DFT results

At the DFT (PBEsol) level, Cl₄GeNa₂ in Cmmm, no. 65 shows a heat of formation of -1.42 eV atom⁻¹.

According to r2SCAN-L, Li₂PtSb in F4̄3m, no. 216 has a heat of formation of -0.69 eV atom⁻¹.

At the DFT (PBEsol) level, Al₄AsIn₂P₅ in P3m1, no. 156 shows a heat of formation of -0.42 eV atom⁻¹.

At the r2SCAN meta-GGA level, CaZn7S5Se3 in P3m1 shows a heat of formation of -1.02 eV atom⁻¹.

According to optB86b-vdW, MgZr2N in R3m (remark: doubtful: it includes the strain energy of another functional's geometry) has a heat of formation of -0.98 eV atom⁻¹.

At the HSE06 hybrid DFT level, PtAu in P63/mmc (remark: doubtful: it includes the strain energy of another functional's geometry) shows a heat of formation of 0.03 eV atom⁻¹.

At the MS1 level, Mg₃Rh₄V in P4/mmm, no. 123 shows a heat of formation of -0.57 eV atom⁻¹.

At the MACE-MPA-0 (machine-learned potential) level, As₄CaWZn₂ in I4̄2m, no. 121 shows a heat of formation of -0.07 eV atom⁻¹.

According to HSE06 hybrid DFT, NaRhSe₂ in R3̄m, no. 166 has a heat of formation of -0.91 eV atom⁻¹.

According to DFT-LDA, Sn5PbAs6 in Cm (remark: doubtful: it includes the strain energy of another functional's geometry) has a heat of formation of 0.00 eV atom⁻¹.

According to OFR2, AsHfPTi in P6̄m2, no. 187 (remark: doubtful: it includes the strain energy of another functional's geometry) has a heat of formation of -1.23 eV atom⁻¹.

According to DFT (PBEsol), NaTlFe2S4 in C2 has a heat of formation of -0.59 eV atom⁻¹.

According to r2SCAN meta-GGA, TaSiP2 in Amm2 has a heat of formation of -0.33 eV atom⁻¹.

As measured, CsI (B2, Pm-3m) has a formation enthalpy of -336.7 kJ/mol (298 K). At the RPA@r2SCAN level, CsI in Fm-3m shows a heat of formation of -1.93 eV atom⁻¹.

At the DFT-LDA level, Cl₅K₂P in I4mm, no. 107 shows a heat of formation of -1.47 eV atom⁻¹.

At the HSE06 hybrid DFT level, TaSi2C3 in P63mc shows a heat of formation of -0.03 eV atom⁻¹.

At the AM05 level, TiCo2P2 in P-3m1 shows a heat of formation of -0.93 eV atom⁻¹.

At the r2SCAN meta-GGA level, Al₂S₂Se in C2/m, no. 12 (remark: doubtful: it includes the strain energy of another functional's geometry) shows a heat of formation of -1.13 eV atom⁻¹.

At the HSE06 hybrid DFT level, AuNiPb₂ in P3̄m1, no. 164 shows a heat of formation of 0.00 eV atom⁻¹.

At the SCAN level, Hf2TiS3Se3 in P3m1 (remark: doubtful: it includes the strain energy of another functional's geometry) shows a heat of formation of -1.54 eV atom⁻¹.

At the PET-OMAD-S (machine-learned potential) level, BaRh2Cu in R-3m shows a heat of formation of 0.00 eV atom⁻¹.

At the DFT (PBEsol) level, LaNaTe₂ in R3m, no. 160 shows a heat of formation of -1.33 eV atom⁻¹.

According to HSE06 hybrid DFT, V4Ta in R-3m (remark: doubtful: it includes the strain energy of another functional's geometry) has a heat of formation of 0.04 eV atom⁻¹.

At the r2SCAN meta-GGA level, AsAu₂ in Fm3̄m, no. 225 shows a heat of formation of 0.20 eV atom⁻¹.